r2SCAN (our DFT code, unrelaxed) run on a-Ti0.50Si0.50/Si (contact sample 22, dopant: B_Si, plane 3, site 1, NN: 4 Si) finished: energy of segregation from the bulk = -0.329 eV, ΔΦBn = 0.673 eV
r2SCAN (VASP, relaxed) run on In for Ge in plane 3 (site 4, with 1 Ti, 1 Ge and 3 Si as neighbours) at a contact of amorphous Ti0.33(Si,Ge)0.67 on Si0.5Ge0.5, sample 4 finished: energy of segregation from the bulk = -0.563 eV, ΔΦBn = 0.437 eV, dopant-induced volume change = 6.50 Å³
r2SCAN (VASP, relaxed) run on Ga for Ge in plane 2 (site 2, with 4 Ge as neighbours) at a contact of amorphous Ti0.50Ge0.50 on Ge, sample 1 finished: energy of segregation from the bulk = -0.0708 eV, ΔΦBn = 0.278 eV, dopant-induced volume change = -0.652 Å³
PET-MAD (a learned potential, unrelaxed) run on B_Ge at the a-Ti0.62(Si,Ge)0.38/Si0.5Ge0.5 interface (layer 1, site 4, neighbors: 5 Ti + 1 Ge + 1 Si, sample 4) finished: energy of segregation from the bulk = -0.476 eV
HSE06 with spin–orbit coupling run on C for Ge in the film (site 17, with 5 Ti, 1 Ge and 3 Si as neighbours) at a contact of amorphous Ti0.50(Si,Ge)0.50 on Si0.5Ge0.5, wide sample 3 finished: energy of segregation from the bulk = -1.72 eV, ΔΦBn = -0.00338 eV
r2SCAN (VASP, relaxed) run on S for Si in plane 1 (site 1, with 3 Ti and 3 Si as neighbours) at a contact of amorphous Ti0.50Si0.50 on Si, sample 26 finished: energy of segregation from the bulk = -2.28 eV, ΔΦBn = 0.0566 eV, dopant-induced volume change = 0.119 Å³
r2SCAN (VASP, relaxed) run on P for Ge in plane 1 (site 4, with 2 Ti and 3 Ge as neighbours) at a contact of amorphous Ti0.50(Si,Ge)0.50 on Si0.5Ge0.5, sample 16 finished: energy of segregation from the bulk = -1.44 eV, ΔΦBn = -0.0594 eV, dopant-induced volume change = 6.36 Å³
HSE06 with spin–orbit coupling run on substitutional Se on Si site 2 (2 Ti and 3 Si neighbors) in layer 2 of the a-Ti0.50Si0.50/Si interface (sample 14) finished: energy of segregation from the bulk = -2.03 eV, ΔΦBn = 0.248 eV
r2SCAN (VASP, relaxed, force limit: 0.01, spin orbit: False) run on a-Ti0.33Si0.67/Si (contact sample 4, dopant: Sn_Si, plane 5, site 4, NN: 4 Si) finished: energy of segregation from the bulk = -0.0601 eV, ΔΦBn = -0.0171 eV, dopant-induced volume change = 6.54 Å³
r2SCAN (VASP, relaxed, spin orbit: False) run on a-Ni0.50Si0.50/Si (contact sample 3, dopant: In_Si, plane 4, site 1, NN: 4 Si) finished: energy of segregation from the bulk = 0.0436 eV, ΔΦBn = 0.259 eV, dopant-induced volume change = 5.23 Å³
HSE06 with spin–orbit coupling run on As replacing Ge at site 5 of an amorphous Ti0.33(Si,Ge)0.67 film in contact with Si0.5Ge0.5 (sample 4, coordination: 3 Ti, 2 Ge, 1 Si) finished: energy of segregation from the bulk = -1.31 eV, ΔΦBn = -0.0712 eV
r2SCAN (VASP, relaxed) run on Sb_i in the a-Ti0.50Ge0.50 layer of a contact to Ge (site 1, coordination 3 Ti + 5 Ge, sample 1) finished: energy of segregation from the bulk = -0.759 eV, ΔΦBn = -0.0671 eV, dopant-induced volume change = 7.46 Å³